Calculated properties

When a neutral silicon-site vacancy (next to 6 Ni and 3 Pd) in PdNiSi [P31m] (27-atom simulation cell, with respect to the elemental phases) is calculated with PET-OMat-S (machine-learned potential), the formation energy is 3.00 eV. When a neutral O vacancy (site 5 of 5) in K2TaNbO6 [Pm] (30-atom cell, from the pure elements) is calculated with DFT-PBEsol, the formation energy is 5.27 eV. When a neutral zirconium-on-nickel antisite in C15 ZrNi₂ (Ni-rich limit, 24-atom supercell) is calculated with MACE-MPA-0 (machine-learned potential), the formation energy is 2.50 eV. We ran DFT-PBE on a neutral O vacancy in Na5CoSO2 [P4/mmm] (36-atom cell, from the pure elements) and found that its formation energy is 5.65 eV. When a neutral copper-on-mercury antisite in HgBa₂CuO₄ [P4/mmm] (32-atom simulation cell, with respect to the elemental phases) is calculated with DFT-PBEsol, the formation energy is 0.22 eV. When neutral interstitial hydrogen in AlInO₃ [R3c] (40-atom simulation cell, with respect to the elemental phases) is calculated with DFT-PBE, the formation energy is 1.86 eV. We ran DFT (LDA) on a neutral titanium-on-magnesium antisite in a sheet of magnesium titanate (30-atom simulation cell, with respect to the elemental phases) (remark: doubtful: it includes the strain energy of another functional's geometry) and found that its formation energy is 0.99 eV. When a neutral silicon-site vacancy (site 3 of 4) in TiTaSi₄ [Amm2] (30-atom simulation cell, with respect to the elemental phases) is calculated with DFT-PBE (remark: doubtful: it includes the strain energy of another functional's geometry), the formation energy is 0.18 eV. We ran MACE-MPA-0 (machine-learned potential) on a neutral B-on-P antisite in wurtzite BP [P63mc] (36-atom cell, P-rich) and found that its formation energy is 3.06 eV. We ran DFT-r2SCAN on a neutral palladium-site vacancy (site 1 of 3) in vysotskite (palladium sulfide) [P4₂/m] (Pd-rich limit, 32-atom supercell) (remark: doubtful: it includes the strain energy of another functional's geometry) and found that its formation energy is 2.68 eV. When neutral interstitial hydrogen in yttrium orthoaluminate [R32] (40-atom simulation cell, with respect to the elemental phases) is calculated with DFT-PBEsol, the formation energy is 2.00 eV. When a neutral cadmium-site vacancy in Mg₅Cd [C2/m] (Mg-rich limit, 36-atom supercell) is calculated with PET-OMat-S (machine-learned potential), the formation energy is 0.81 eV. When a neutral palladium interstitial in PdSeS [Pca2₁] (24-atom simulation cell, with respect to the elemental phases) is calculated with DFT-PBE (remark: doubtful: it relaxed to a cell whose proportions differ from the given one's by over 8%), the formation energy is 0.70 eV. We ran LAK on a neutral Si vacancy (9-fold site) in NbReSi [P31m] (27-atom cell, from the pure elements) (remark: doubtful: it includes the strain energy of another functional's geometry) and found that its formation energy is 1.75 eV. We ran PET-OMat-S (machine-learned potential) on a neutral cobalt-on-titanium antisite in Ti₄Co₇Ge₆ [Im3̄m] (34-atom simulation cell, with respect to the elemental phases) and found that its formation energy is 2.32 eV. When a neutral Si vacancy (next to 3 Pd, 2 Si and 4 Ti) in TiPdSi2 [Pmc21] (32-atom cell, from the pure elements) is calculated with DFT-PBEsol, the formation energy is 1.16 eV. We ran DFT (LDA) on a neutral phosphorus-site vacancy in potassium phosphide [P6₃/mmc] (K-rich limit, 24-atom supercell) and found that its formation energy is 1.15 eV. We ran DFT-PBE on a neutral aluminum-on-arsenic antisite in Al₂AsSb [R3m] (28-atom simulation cell, with respect to the elemental phases) and found that its formation energy is 2.95 eV. We ran DFT-PBE on a neutral S interstitial in Mg6SeSTe4 [C2/m] (36-atom cell, from the pure elements) (remark: doubtful: it includes the strain energy of another functional's geometry) and found that its formation energy is 0.76 eV. We ran r²SCAN+rVV10+SOC on a neutral mercury-site vacancy (site 2 of 4) in CdHg₃Te₄ [Pmm2] (32-atom simulation cell, with respect to the elemental phases) (remark: doubtful: it includes the strain energy of another functional's geometry) and found that its formation energy is 1.37 eV. When neutral interstitial hydrogen in InGaO₃ [R32] (40-atom simulation cell, with respect to the elemental phases) is calculated with DFT-PBEsol, the formation energy is 1.02 eV. When a neutral silicon-site vacancy (site 6 of 10) in SnPbSi₁₀Ge₁₂ [P1] (24-atom simulation cell, with respect to the elemental phases) is calculated with DFT-r2SCAN, the formation energy is 2.55 eV. When a neutral oxygen-site vacancy (next to 2 Ga) in Sc₂InGaO₆ [Cm] (30-atom simulation cell, with respect to the elemental phases) is calculated with r²SCAN+D3(BJ)-ATM, the formation energy is 5.38 eV. When neutral interstitial lithium in BiSbS₃ [P1̄] (30-atom simulation cell, with respect to the elemental phases) is calculated with PET-OMat-S+D3(BJ) (machine-learned potential), the formation energy is -1.51 eV. We ran rev-vdW-DF2 on a neutral S-on-Se antisite (next to 1 Hf and 2 Pt) in HfPtS2Se2 [Pm] (24-atom cell, from the pure elements) and found that its formation energy is -0.33 eV. When neutral interstitial oxygen in magnesium silicide [Fm3̄m] (Si-rich limit, 24-atom supercell) is calculated with DFT-PBEsol, the formation energy is -3.25 eV. We ran DFT-PBEsol on a neutral palladium-on-gold antisite in Pd₂Au [Immm] (Au-rich limit, 27-atom supercell) and found that its formation energy is 0.24 eV. We ran DFT-PBE on a neutral tin interstitial in GeSi₃C₃Sn [P3m1] (32-atom simulation cell, with respect to the elemental phases) and found that its formation energy is 3.93 eV. When a neutral platinum-site vacancy in L1₁-ordered PtCu (Cu-rich limit, 32-atom supercell) is calculated with DFT-PBEsol, the formation energy is 1.72 eV. We ran DFT-PBEsol on a neutral silicon-site vacancy (site 2 of 4) in GeSi₂ [C2/m] (Si-rich limit, 36-atom supercell) (remark: doubtful: it includes the strain energy of another functional's geometry) and found that its formation energy is 2.81 eV. When a neutral Pt vacancy (next to 3 S and 3 Te) in Pt2SSe2Te [P3m1] (24-atom cell, from the pure elements) is calculated with PET-OMat-S (machine-learned potential) (remark: doubtful: it includes the strain energy of another functional's geometry), the formation energy is 2.47 eV. We ran MACE-MPA-0 (machine-learned potential) on a neutral calcium-site vacancy (6-fold site) in Ca₄PSbO [I4mm] (35-atom simulation cell, with respect to the elemental phases) and found that its formation energy is 2.38 eV.